{"formula": "Sc3ZrSn2 intermetallic", "sg": "P-4m2", "case": "hafnium-on-zirconium substitution, on 1 of 4 sublattice sites", "xc": "r²SCAN+D3(BJ)-ATM", "density of states within about 0.4 eV of the Fermi level [states/eV per atom]": 0.725}
{"formula": "ZnGa5O8 (zinc gallium oxide)", "sg": "I-4m2", "xc": "HSE12s", "density of states within about 0.4 eV of the Fermi level [states/eV per atom]": 0.074}
{"formula": "Sc5Bi4Te", "sg": "I4/m", "xc": "r2SCAN meta-GGA", "density of states within about 0.4 eV of the Fermi level [states/eV per atom]": 0.355}
{"formula": "MnRh5Se8 (manganese rhodium selenide)", "sg": "I-4m2", "case": "iridium-on-rhodium substitution (4-fold site), on 1 of 10 sublattice sites", "xc": "SCAN+rVV10", "remark": "doubtful", "density of states within about 0.4 eV of the Fermi level [states/eV per atom]": 0.378, "spin polarisation near the Fermi level [%]": 5.56, "net spin moment of the cell [μB]": 4.114, "largest spin moment on one atom [μB]": 3.831}
{"formula": "Mo3PbO8 (molybdenum lead oxide)", "sg": "Immm", "xc": "DFT (PBEsol)", "density of states within about 0.4 eV of the Fermi level [states/eV per atom]": 0.510, "spin polarisation near the Fermi level [%]": 9.69, "largest spin moment on one atom [μB]": 0.782}
{"formula": "WTaS3Se", "sg": "Pm", "case": "tellurium-on-sulfur substitution (site 6 of 6), on 1 of 12 sublattice sites", "xc": "HSE06+D3(BJ)", "remark": "doubtful: the cells may differ in a second way, such as a distortion that only some of them made, so their differences needn't come from the stated change", "density of states within about 0.4 eV of the Fermi level [states/eV per atom]": 0.218}
{"formula": "La3Co2In4 intermetallic", "sg": "P3", "case": "zinc-on-indium substitution (next to 3 In and 6 La), on 1 of 12 sublattice sites", "xc": "DFT-LDA", "remark": "doubtful: the result may owe much to the strain of another method's geometry", "density of states within about 0.4 eV of the Fermi level [states/eV per atom]": 0.839}
{"formula": "TiN (titanium nitride)", "xc": "MN15-L", "density of states within about 0.4 eV of the Fermi level [states/eV per atom]": 0.367}
{"formula": "Sr5Al5Sn", "sg": "P-6m2", "xc": "HSEsol", "remark": "doubtful", "density of states within about 0.4 eV of the Fermi level [states/eV per atom]": 0.307}
{"formula": "ordered Y4Ge2.5Sn0.5", "sg": "I-4", "case": "antimony-on-germanium substitution (site 1 of 2), on 1 of 10 sublattice sites", "xc": "DFT (PBEsol)", "density of states within about 0.4 eV of the Fermi level [states/eV per atom]": 0.539}
{"formula": "La2Au2Al intermetallic", "sg": "P4/mbm", "case": "neutral missing lanthanum atom, periodic cell with 30 atoms", "xc": "r2SCAN meta-GGA", "density of states within about 0.4 eV of the Fermi level [states/eV per atom]": 0.699}
{"formula": "Sr3PdP4", "sg": "Immm", "case": "Na substituting for Sr (8-fold site), 1 in 12", "xc": "DFT-LDA", "density of states within about 0.4 eV of the Fermi level [states/eV per atom]": 0.330}
{"formula": "HfSeTe", "sg": "P2/m", "xc": "MS1", "density of states within about 0.4 eV of the Fermi level [states/eV per atom]": 0.155}
{"formula": "Co2Ni3Si10 (cobalt nickel silicide)", "sg": "I4/mmm", "case": "aluminum-on-silicon substitution (site 3 of 3), 5% Al doping", "xc": "AM05", "remark": "doubtful", "density of states within about 0.4 eV of the Fermi level [states/eV per atom]": 0.213}
{"formula": "ZrAuIn", "sg": "P63/mmc", "case": "neutral In vacancy, 36-atom cell", "xc": "HSE06 hybrid DFT", "density of states within about 0.4 eV of the Fermi level [states/eV per atom]": 0.368}
{"formula": "RuCuZn2", "sg": "P4/mmm", "case": "neutral Zn vacancy, 32-atom cell", "xc": "DFT (PBEsol)", "density of states within about 0.4 eV of the Fermi level [states/eV per atom]": 0.470}
{"formula": "Ta2W4Mo", "sg": "R-3m", "case": "neutral W vacancy (next to 3 Mo, 4 Ta and 7 W), 28-atom cell", "xc": "r2SCAN meta-GGA", "density of states within about 0.4 eV of the Fermi level [states/eV per atom]": 0.517}
{"formula": "Hf2CoNi intermetallic", "sg": "P4/mmm", "case": "titanium-on-hafnium substitution, on 1 of 16 sublattice sites", "xc": "DFT (PBEsol)", "density of states within about 0.4 eV of the Fermi level [states/eV per atom]": 0.974}
{"formula": "Sc3SnN2 (scandium tin nitride)", "sg": "P63/mmc", "case": "neutral interstitial tin, periodic cell with 36 atoms", "xc": "HSE06 hybrid DFT", "density of states within about 0.4 eV of the Fermi level [states/eV per atom]": 0.221}
{"formula": "full-Heusler Co2FeGe", "xc": "HSEsol", "density of states within about 0.4 eV of the Fermi level [states/eV per atom]": 0.117, "spin polarisation near the Fermi level [%]": 96.24, "largest spin moment on one atom [μB]": 3.289}
{"formula": "PdPt5Ge2Si", "sg": "Cm", "case": "neutral antisite platinum on the germanium sublattice, periodic cell with 27 atoms", "xc": "r2SCAN meta-GGA", "density of states within about 0.4 eV of the Fermi level [states/eV per atom]": 0.382}
{"formula": "Y5Zr3N8 (yttrium zirconium nitride)", "sg": "R-3m", "case": "neutral missing nitrogen atom (next to 3 Y and 3 Zr), periodic cell with 32 atoms", "xc": "DFT-LDA", "density of states within about 0.4 eV of the Fermi level [states/eV per atom]": 0.240}
{"formula": "delafossite PdCoO2", "sg": "R-3m", "case": "Pt substituting for Pd, 25% Pt", "xc": "HISS", "density of states within about 0.4 eV of the Fermi level [states/eV per atom]": 0.063}
{"formula": "MgScCo4B4 (magnesium scandium cobalt boride)", "sg": "P4/mmm", "xc": "HSE06 hybrid DFT", "density of states within about 0.4 eV of the Fermi level [states/eV per atom]": 0.280}